Computed values

crystal  symmetry  case  functional  remark  result
EuZn2PAs  P3m1  -  revPBE  -  calculated energy gap 0.00 eV
NaInGeS4  P6_3, No. 173  at 8 GPa  PBE  -  unit cell dimension a 6.122 Å; lattice parameter c 10.34 Å; ρ 3.350 g/cc; mean nearest-neighbour distance 2.329 Å; min. S–1NN distance 2.125 Å; maximum distance from S to its first-shell neighbors 2.407 Å
WMoS2Se2  P3m1  -3.6% biaxial strain in the (0001) plane, other dimensions held  optB88-vdW  doubtful: the gap is so narrow that the bands may be inverted  hole effective mass (harmonic mean over directions) 0.858 m₀
MoTaN2  P4/mmm, No. 123  -  PET-OMAD-S (machine-learned potential)  -  lowest Γ-point phonon frequency excluding acoustic modes (imaginary reported as negative) -341.9 1/cm
WMoCuAl5  P4/mmm, No. 123  (001)-plane biaxial strain: +0.8%  PBE  doubtful  density of electronic states g(E) within roughly 0.2 eV on either side of the Fermi level 0.133 states/eV per atom; mean in-plane stress (negative in compression) 2.767 GPa
antiperovskite Sc3TlC  -  -  PBEsol  -  Voigt–Reuss–Hill shear modulus 88.42 GPa; Young's modulus E in the Hill approximation 207.6 GPa; elastic stiffness constant C11 233.7 GPa; elastic stiffness constant C12 42.20 GPa; elastic stiffness constant C44 83.85 GPa; polycrystalline Poisson's ratio ν (Hill average) 0.174
NaSi5  P-42_1m, No. 113  -  PET-OMat-S (machine-learned potential)  without LO-TO splitting  ω_max(Γ) 506 1/cm
Ag2PbSiS4  C2/m  -  PBE  -  ρ 5.428 g/cc; mean nearest-neighbour distance 2.505 Å; unit cell dimension a 13.19 Å; cell length b 3.643 Å; lattice parameter c 7.377 Å; ∠(a, c) of the conventional cell 91.63 deg